| crystal | system | functional | remark | result |
|---|---|---|---|---|
| Si0.5Ge0.5(100), with OH on each dimer's Si and H on its Ge, on alternate sides of the row | etch step (*Ge)(*GeH)(*Si)Si(OH) + HF(g) → (*Ge)(*GeH)(*Si)SiF + H2O(g) (HF replacing OH), at the Si that starts bonded to O at 1.66, Si at 2.36, Ge at 2.40 and Ge at 2.47 Å, whose 1.66 Å bond breaks, 1.22 nm² cell | r²SCAN+rVV10 | one random arrangement of the alloy | Si-F distance at the transition state (a bond that the reaction forms) 2.06 Å; O-H distance at the transition state (a bond that the reaction forms) 1.08 Å; fluorine–hydrogen separation in the transition state for the bond that breaks 1.32 angstrom; silicon–oxygen separation in the transition state for the bond that breaks 1.86 angstrom; TS imaginary frequency (lower bound) 445 1/cm |
| CH₃CH₂CH₂CH₃ adsorbate on the silicon-terminated (111) face of TiSi₂ in the C54 structure | - | optB88-vdW//rev-vdW-DF2 | the same calculation in rev-vdW-DF2 missed its lab check | E_ads (negative if bound) -0.47 eV; formation energy w.r.t. CH₄(g) + H₂(g) 1.49 eV |
| germanium interstitial in amorphous Al₂O₃ | total charge +2, sample mean over the set of cells | DD-PBE0 on r²SCAN geometries | not checked against measurements; a learned potential made the glass; a lower path may be missing; a saddle is unconfirmed | E_m for migration 10 Å away from the lowest-energy site 3.56 eV |
| tetragonal rutile SnO₂ | Y substitutional on Sn | HSE06 | a lower state may be missing; the host's gap may be too narrow; not checked against measurements | ε(0/-) − E_v 0.52 eV; E_c − ε(0/-) 2.34 eV |
| amorphous indium gallium zinc oxide with an atomic ratio of In:Ga:Zn = 2:1:1 | O atom (bonded to 2 In, 1 Ga and 1 Zn at 1.85 to 2.33 Å), pristine structure from quench run 5 | LAK on r²SCAN geometries | such values missed their lab check; a learned potential made the glass | electric quadrupole coupling constant C_Q of the O-17 nucleus -1.63 MHz |
| the transition state of the gas-phase ligand exchange Zn(CH3)2 + Zn(C2H5)2 → Zn(C2H5)(CH3) + Zn(C2H5)(CH3) | singlet path | ωB97X-D3(BJ) | - | Zn-C distance (longer forming bond) 2.23 Å; Zn-C Mayer bond order (longer forming bond) 0.44 |
| β-phase Si₃N₄(0001) covered by 6.0 OH and 6.0 NH per nm² | bis(ethylcyclopentadienyl)ruthenium adsorbed on a full inhibitor layer of bis(dimethylamino)dimethylsilane (bound by SiMe2(NMe2)2 + H* → SiC4H12N* + C2H7N; 2.0 per nm²), less one molecule per cell,, 1.50 nm² periodic slab model | r²SCAN+rVV10 | the slab has a lower form | d_min(Ru_molecule–H_surface) 2.57 angstrom; height of the precursor's Ru relative to the undisturbed layer's topmost non-H atom 0.6 angstrom; q_Bader of the adsorbed molecule 0.04 e |
| wurtzite AlN | C substitutional on N, charge +1, spin 1, about C1 symmetry, nucleus: Al with 3 N at 1.84 to 1.87 Å and 1 C at 2.04 Å, 2.04 Å from the atom with the most spin | HSE06 | the isotropic part lacks core polarization | ²⁷Al isotropic hyperfine coupling constant -9.24 MHz; b(²⁷Al) = (A_∥ − A_iso)/2 6.52 MHz |